First-principles data

Hf6IrAl2 (No. 189) / r2SCAN / Hf 5d PDOS at EF (states/eV/Hf atom) 0.99 / Ir 5d PDOS at EF (states/eV/Ir atom) 0.37 / Al 3p PDOS at EF (states/eV/Al atom) 0.25
Ag3Au8Al2 (P2/m) / r2SCAN / Ag 4d PDOS at EF (states/eV/Ag atom) 0.035 / Au 5d PDOS at EF (states/eV/Au atom) 0.097 / Al 3p PDOS at EF (states/eV/Al atom) 0.45
InGaO2 (No. 166) / r2SCAN / In 5s PDOS at EF (states/eV/In atom) 0.018 / In 5p PDOS at EF (states/eV/In atom) 0.035 / Ga 4s PDOS at EF (states/eV/Ga atom) 0.00 / Ga 4p PDOS at EF (states/eV/Ga atom) 0.002 / O 2p PDOS at EF (states/eV/O atom) 0.003
SrIrCuGa (No. 160) / r2SCAN / Sr 4d PDOS at EF (states/eV/Sr atom) 0.31 / Ir 5d PDOS at EF (states/eV/Ir atom) 0.57 / Cu 3d PDOS at EF (states/eV/Cu atom) 0.12 / Ga 4s PDOS at EF (states/eV/Ga atom) 0.050 / Ga 4p PDOS at EF (states/eV/Ga atom) 0.52
CaPdSb (No. 62) / r2SCAN / Ca 3d PDOS at EF (states/eV/Ca atom) 0.30 / Pd 4d PDOS at EF (states/eV/Pd atom) 0.35 / Sb 5s PDOS at EF (states/eV/Sb atom) 0.024 / Sb 5p PDOS at EF (states/eV/Sb atom) 0.61
PdGeAs4 (No. 14) / r2SCAN / Pd 4d PDOS at EF (states/eV/Pd atom) 0.14 / Ge 4s PDOS at EF (states/eV/Ge atom) 0.075 / Ge 4p PDOS at EF (states/eV/Ge atom) 0.052 / As 4s PDOS at EF (states/eV/As atom) 0.023 / As 4p PDOS at EF (states/eV/As atom) 0.19
CaPt2Sn4 (No. 62) / r2SCAN / Ca 3d PDOS at EF (states/eV/Ca atom) 0.22 / Pt 5d PDOS at EF (states/eV/Pt atom) 0.31 / Sn 5s PDOS at EF (states/eV/Sn atom) 0.16 / Sn 5p PDOS at EF (states/eV/Sn atom) 0.31
La2Ir2O7 (Fd-3m) / r2SCAN / La 5d PDOS at EF (states/eV/La atom) 0.050 / La 4f PDOS at EF (states/eV/La atom) 0.015 / Ir 5d PDOS at EF (states/eV/Ir atom) 1.26 / O 2p PDOS at EF (states/eV/O atom) 0.21
Y2Ni15Ru2 (No. 166) / r2SCAN / Y 4d PDOS at EF (states/eV/Y atom) 0.33 / Ni 3d PDOS at EF (states/eV/Ni atom) 0.94 / Ru 4d PDOS at EF (states/eV/Ru atom) 0.97
Ta2C (No. 60) / r2SCAN / Ta 5d PDOS at EF (states/eV/Ta atom) 0.37 / C 2p PDOS at EF (states/eV/C atom) 0.048
W2Ni5Ir2 (No. 2) / r2SCAN / W 5d PDOS at EF (states/eV/W atom) 0.65 / Ni 3d PDOS at EF (states/eV/Ni atom) 0.78 / Ir 5d PDOS at EF (states/eV/Ir atom) 0.67
Pd2Pt6In (No. 12) / r2SCAN / Pd 4d PDOS at EF (states/eV/Pd atom) 0.96 / Pt 5d PDOS at EF (states/eV/Pt atom) 1.31 / In 5s PDOS at EF (states/eV/In atom) 0.059 / In 5p PDOS at EF (states/eV/In atom) 0.11
Pd7Bi2 (No. 136) / r2SCAN / Pd 4d PDOS at EF (states/eV/Pd atom) 0.39 / Bi 6s PDOS at EF (states/eV/Bi atom) 0.14 / Bi 6p PDOS at EF (states/eV/Bi atom) 0.41
MgZrIn2 (I4/mmm) / r2SCAN / Zr 4d PDOS at EF (states/eV/Zr atom) 1.11 / In 5s PDOS at EF (states/eV/In atom) 0.029 / In 5p PDOS at EF (states/eV/In atom) 0.30
Sr2Pd6SiB (No. 166) / r2SCAN / Sr 4d PDOS at EF (states/eV/Sr atom) 0.24 / Pd 4d PDOS at EF (states/eV/Pd atom) 0.19 / Si 3p PDOS at EF (states/eV/Si atom) 0.57 / B 2p PDOS at EF (states/eV/B atom) 0.61
antiperovskite Mn4N (Pm-3m) / r2SCAN / Mn 3d PDOS at EF (states/eV/Mn atom) 0.46 / N 2p PDOS at EF (states/eV/N atom) 0.045
AgNb4P2S20 (No. 15) / r²SCAN+rVV10 / Ag 4d PDOS at EF (states/eV/Ag atom) 0.003 / Nb 4d PDOS at EF (states/eV/Nb atom) 0.54 / P 3p PDOS at EF (states/eV/P atom) 0.003 / S 3p PDOS at EF (states/eV/S atom) 0.047
La2Zn4GeSi3 (No. 115) / r2SCAN / La 5d PDOS at EF (states/eV/La atom) 0.40 / La 4f PDOS at EF (states/eV/La atom) 0.13 / Zn 3d PDOS at EF (states/eV/Zn atom) 0.009 / Ge 4s PDOS at EF (states/eV/Ge atom) 0.053 / Ge 4p PDOS at EF (states/eV/Ge atom) 0.25 / Si 3p PDOS at EF (states/eV/Si atom) 0.18
Sc2VRu5B2 (No. 127) / r2SCAN / Sc 3d PDOS at EF (states/eV/Sc atom) 0.36 / V 3d PDOS at EF (states/eV/V atom) 0.60 / Ru 4d PDOS at EF (states/eV/Ru atom) 0.75 / B 2p PDOS at EF (states/eV/B atom) 0.21
Sr8Rh3Ag2 (No. 65) / r2SCAN / Sr 4d PDOS at EF (states/eV/Sr atom) 0.38 / Rh 4d PDOS at EF (states/eV/Rh atom) 0.29 / Ag 4d PDOS at EF (states/eV/Ag atom) 0.009
Pb2ZnCoO6 (No. 146) / r²SCAN+U / Pb 6s PDOS at EF (states/eV/Pb atom) 0.001 / Pb 6p PDOS at EF (states/eV/Pb atom) 0.001 / Zn 3d PDOS at EF (states/eV/Zn atom) 0.008 / Co 3d PDOS at EF (states/eV/Co atom) 0.16 / O 2p PDOS at EF (states/eV/O atom) 0.024
CuSbF6 (P-31c) / r2SCAN / Cu 3d PDOS at EF (states/eV/Cu atom) 0.89 / Sb 5s PDOS at EF (states/eV/Sb atom) 0.006 / Sb 5p PDOS at EF (states/eV/Sb atom) 0.004 / F 2p PDOS at EF (states/eV/F atom) 0.011
Sr4YbF10 (No. 139) / r2SCAN / Sr 4d PDOS at EF (states/eV/Sr atom) 0.001 / Yb 5d PDOS at EF (states/eV/Yb atom) 0.001 / Yb 4f PDOS at EF (states/eV/Yb atom) 2.04 / F 2p PDOS at EF (states/eV/F atom) 0.001
FrCoAmSe3 (Cmcm) / r²SCAN+rVV10 / Co 3d PDOS at EF (states/eV/Co atom) 0.58 / Am 6d PDOS at EF (states/eV/Am atom) 0.12 / Am 5f PDOS at EF (states/eV/Am atom) 1.34 / Se 4p PDOS at EF (states/eV/Se atom) 0.14
La2Pt4Zn3Al (P-4m2) / r2SCAN / La 5d PDOS at EF (states/eV/La atom) 0.81 / La 4f PDOS at EF (states/eV/La atom) 0.10 / Pt 5d PDOS at EF (states/eV/Pt atom) 0.18 / Zn 3d PDOS at EF (states/eV/Zn atom) 0.011 / Al 3p PDOS at EF (states/eV/Al atom) 0.65
Sr2PdCu4Sb3 (No. 115) / r2SCAN / Sr 4d PDOS at EF (states/eV/Sr atom) 0.16 / Pd 4d PDOS at EF (states/eV/Pd atom) 0.19 / Cu 3d PDOS at EF (states/eV/Cu atom) 0.11 / Sb 5s PDOS at EF (states/eV/Sb atom) 0.015 / Sb 5p PDOS at EF (states/eV/Sb atom) 0.36
Bi7Sb5 (No. 8) / r²SCAN+rVV10 / Bi 6s PDOS at EF (states/eV/Bi atom) 0.003 / Bi 6p PDOS at EF (states/eV/Bi atom) 0.009 / Sb 5s PDOS at EF (states/eV/Sb atom) 0.001 / Sb 5p PDOS at EF (states/eV/Sb atom) 0.020
EuPd2Si2 (No. 139) / r2SCAN / Eu 5d PDOS at EF (states/eV/Eu atom) 0.60 / Eu 4f PDOS at EF (states/eV/Eu atom) 1.29 / Pd 4d PDOS at EF (states/eV/Pd atom) 0.37 / Si 3p PDOS at EF (states/eV/Si atom) 0.48
Sr2Pt3ZnAs4 (No. 115) / r2SCAN / Sr 4d PDOS at EF (states/eV/Sr atom) 0.14 / Pt 5d PDOS at EF (states/eV/Pt atom) 0.22 / Zn 3d PDOS at EF (states/eV/Zn atom) 0.007 / As 4s PDOS at EF (states/eV/As atom) 0.026 / As 4p PDOS at EF (states/eV/As atom) 0.25
MgTaN2 (No. 141) / r2SCAN / Ta 5d PDOS at EF (states/eV/Ta atom) 0.58 / N 2p PDOS at EF (states/eV/N atom) 0.096
PdCuIn4 (No. 97) / r2SCAN / Pd 4d PDOS at EF (states/eV/Pd atom) 0.20 / Cu 3d PDOS at EF (states/eV/Cu atom) 0.093 / In 5s PDOS at EF (states/eV/In atom) 0.11 / In 5p PDOS at EF (states/eV/In atom) 0.34
Sr3Pd4Sn2As2 (No. 164) / r2SCAN / Sr 4d PDOS at EF (states/eV/Sr atom) 0.13 / Pd 4d PDOS at EF (states/eV/Pd atom) 0.18 / Sn 5s PDOS at EF (states/eV/Sn atom) 0.028 / Sn 5p PDOS at EF (states/eV/Sn atom) 0.42 / As 4s PDOS at EF (states/eV/As atom) 0.014 / As 4p PDOS at EF (states/eV/As atom) 0.32